DFT results

Calculations on the (100) surface of Na2HgSe2 (I4/mmm) (10.6 Å film) with DFT (LDA) yield an electron affinity (EA) of 3.75 eV.